We ran ωB97M-V/C-PCM//B3LYP-D4 with no outer waters and a literature proton hydration energy on the couple [WO₂F(OH)₂(H₂O)]⁻(aq)/[WOF(OH)₄]²⁻(aq) (remark: the same calculation in ωB97M-V/SMD missed its lab check) and found that its standard reduction potential on the SHE scale is -1.35 V.
We ran HSE06 on r2SCAN geometries on a Ga atom (bonded to 4 O; 3.27 Å from the defect) at an O vacancy holding two H (charge 0; as two H on metals; the missing O was bonded to 2 Ga and 1 Zn; nearest metals Ga at 1.8 Å, Zn at 2.0 Å, Zn at 3.0 Å, Zn at 3.1 Å and Ga at 3.2 Å) in amorphous Ga-Zn oxide (Ga:Zn = 1:1) (remark: such values missed their lab check; a learned potential made the glass; includes a lasting rearrangement of the glass) and found that its NQCC C_Q for Ga-71 is 6.2 MHz.
We ran one-shot HSE06 on r2SCAN+rVV10 orbitals and geometries on a free-standing (101) film of 6 cation layers cut from anatase (I41/amd) TiO2 (2×1 cell, bare, doped with 1 Ca for Ti and 1 O vacancy per 39 Å² cell, dopants in the middle layers) (remark: not checked against measurements; the k-mesh can miss a band edge) and found that its ionisation energy I measured to the upper of the slab's two vacuum levels is 8.41 eV and its ionization energy (IE) on the side with the lower vacuum energy is 8.34 eV.
We ran DFT (LDA) on an AgBiP₂Se₆ monolayer isostructural with monolayer CuInP₂S₆ (uniform P reversal, clamped lattice) (remark: not checked against measurements) and found that its energy barrier for polarization switching is 70.06 meV per 10-atom cell.
When an F atom (bonded to Ta, and to Hf of the surface; F-Ta 2.05 Å, F-surface Hf 2.15 Å) of intact adsorbed TaF5 on amorphous HfO2 with 6.7 OH per nm² (coverage 0.84 per nm²) is calculated with r2SCAN+rVV10 (remark: one small patch, and a learned potential made the glass), the vertical offset Δz from the highest non-H atom of the pre-adsorption surface is -1.2 angstrom.
We ran HSE06 ΔSCF on r2SCAN geometries on an O atom (neighbours Ga at 1.84 Å (which has 4 O), Ga at 1.91 Å (5 O), In at 2.37 Å (5 O), In at 2.39 Å (6 O); 3.91 Å from the defect) at an O vacancy holding one H (charge -1; as H on metal; the missing O was bonded to 2 In, 1 Ga and 1 Zn; nearest metals In at 1.7 Å, Zn at 2.2 Å, Ga at 2.3 Å, In at 3.1 Å and Ga at 3.4 Å) in amorphous oxide with a metal composition of In:Ga:Zn = 2:3:1 (remark: not checked against measurements; a learned potential made the glass; it may ionize in a larger cell; metals trap two of the electrons, and in HSE06 such forms are almost never as stable as charge +1; without the cell's charged background, about 0.2 eV higher per unit of positive charge) and found that its O 1s BE shift vs. mean O BE of the defect-free film is 0.36 eV.
We ran PBE0-D3(BJ)/SMD//B3LYP-D4 on Si-C scission in SiF₃-C₆H₅ by H₃O⁺-mediated hydrolysis in water, modelling a low-k film before or after plasma exposure (associative attack at 1 molar etchant, with 3 more water molecules included explicitly) (remark: this method missed its lab check; the change with temperature is unreliable; probably too high, as the hydronium must stay beside the bond) and found that its log₁₀(k_TST/s⁻¹) per bond (80 °C, [etchant] = 1 M) is -9.8 and its log₁₀(k_TST/s⁻¹) per bond (160 °C, [etchant] = 1 M) is -7.6.
We ran binary-encounter-Bethe (BEB) theory on Hartree-Fock orbitals with an ωB97M-V threshold on gaseous PdCl2(tmeda) (name: dichloro(tetramethylethylenediamine)palladium) (remark: not checked against measurements; its ionization threshold is unsure) and found that its Maxwellian electron-impact ionization rate coefficient at Te = 2 eV is 9e-16 m³/s, its Maxwellian electron-impact ionization rate coefficient at Te = 3 eV is 6.6e-15 m³/s, its Maxwellian electron-impact ionization rate coefficient at Te = 5 eV is 4.1e-14 m³/s and its Maxwellian electron-impact ionization rate coefficient at Te = 10 eV is 2.1e-13 m³/s.